Simulation summary

[r²SCAN] orthorhombic AuScBaSe3 (space group Cmcm, No. 63), lead substituting for barium, on 1 of 6 sublattice sites: a-axis lattice constant = 4.105 Å, b lattice parameter = 14.08 Å, c-axis lattice parameter = 10.49 Å, doped-site bond distance d_avg, averaged over the 10 nearest neighbours = 3.383 Å, relative change in volume per atom = -0.850 %
[HSE] hexagonal CoZr3Hf3Sb2 (space group P-62m, No. 189), scandium substituting for hafnium, x_Sc = 11.1%: average DOS within approximately ±0.4 eV of the Fermi level = 0.555 states/eV per atom
[r²SCAN] Al2BP2As (space group P3m1): calculated width of the largest electronic gap close to E_F = 0.864 eV, calculated HOMO-LUMO gap = 0.864 eV
[GGA-PBEsol] Rb2Sn2O3 (space group R-3m), neutral Sn vacancy, 28-atom cell (remark: doubtful: the moment doesn't fit the electron count, so bands are partly filled on this k-mesh): calculated width of the largest electronic gap close to E_F = 1.625 eV, calculated HOMO-LUMO gap = 0.000 eV
[r²SCAN] tetragonal Au4Ta (space group I4/m, No. 87): elastic stiffness coefficient c33 = 217.8 GPa, elastic stiffness coefficient c44 = 26.29 GPa, ν (Hill average) = 0.431, aggregate compressional wave velocity V_P = 3.423 km s⁻¹, transverse wave speed c_T in a polycrystalline solid = 1.189 km s⁻¹, Debye temperature (elastic) = 155.6 K
[OFR2] monoclinic SnPb3S3Se (space group Cm, No. 8), neutral lead vacancy (site 6 of 6), 48-atom host supercell, chemical potentials taken from the elemental phases (remark: doubtful: it includes the strain energy of another functional's geometry): formation energy E_f = 1.5 eV
[r2SCAN+rVV10] tetragonal Ni3Ir (space group P4/mmm, No. 123): net spin moment = 0.7 Bohr magnetons per atom
[GGA-PBEsol] orthorhombic Sc3Te (space group Cmcm, No. 63): Debye temperature (elastic) = 332.4 K
[optB88-vdW] orthorhombic PdNi2PtLa4 (space group Pmm2, No. 25): calculated energy gap = 0.0 eV
[GGA-PBEsol] tetragonal AuKC2 (space group P4/mmm, No. 123), silver substituting for gold, on 1 of 8 sublattice sites: substitutional energy = 0.7 eV
[r²SCAN] tetragonal SrH4N2(001) (space group I4_1/amd, No. 141), slab thickness = 8.2 Å: ionization potential = 4.0 eV
[DFT-LDA] ZnAl2Se4 (space group I-42m), (101) surface, 14.6 Å film: electron affinity (EA) = 4.3 eV
[HSE] trigonal Ga2In4AsSb5 (space group P3m1, No. 156), lead substituting for indium (site 2 of 4), on 1 of 12 sublattice sites: calculated HOMO-LUMO gap = 0.000 eV
[r²SCAN] orthorhombic Mo3Ti(010) (space group Immm, No. 71), slab thickness = 6.6 Å: work function φ = 4.7 eV
[WC] TaNbW6 (space group P4/mmm), Hf substituting for Ta, 1 in 4: average DOS within approximately ±0.4 eV of the Fermi level = 0.438 states/eV per atom
[r2SCAN+rVV10] orthorhombic Rh2Si(100) (space group Pnma, No. 62), slab thickness = 8.0 Å: average DOS within approximately ±0.2 eV of the Fermi level = 0.662 states/eV per atom